When LaRu2SiAs (space group I4mm) (+1% biaxial strain in the (001) plane) is calculated with PBEsol, the average DOS within approximately ±0.2 eV of the Fermi level is 0.434 states/eV per atom, the strain energy Es is 3.345 meV atom⁻¹ and the mean in-plane stress σ∥ (positive = tensile) is 3.100 GPa.

We ran HSE12 on ZrRhCuSi2 (space group I-4m2) and found that its average DOS within approximately ±0.2 eV of the Fermi level is 0.295 states/eV per atom.

We ran r²SCAN+SOC on ZrNbSiC (space group P-6m2) (on the lattice of ZrNbAlC) and found that its average DOS within approximately ±0.2 eV of the Fermi level is 0.473 states/eV per atom.

When AgY2Sc (space group P4/mmm) is calculated with HSE06, the average DOS within approximately ±0.2 eV of the Fermi level is 1.146 states/eV per atom and the ⟨vF⟩ is 2.171 10⁵ m/s.

We ran vdW-DF3-opt2 on Ru2NiAl3 (space group P-3m1) and found that its average DOS within approximately ±0.2 eV of the Fermi level is 0.238 states/eV per atom.

When ScZrSnN (space group P-3m1) (on the lattice of ScTiSnN) is calculated with HSE06, the average DOS within approximately ±0.2 eV of the Fermi level is 0.248 states/eV per atom.

When TiGeSi (space group C2/m) (on the lattice of MoGeSi) is calculated with HSE06, the average DOS within approximately ±0.2 eV of the Fermi level is 0.612 states/eV per atom.

When ZrTiAu (space group I4mm) is calculated with HSE06, the average DOS within approximately ±0.2 eV of the Fermi level is 0.312 states/eV per atom and the ⟨vF⟩ is 5.075 10⁵ m/s.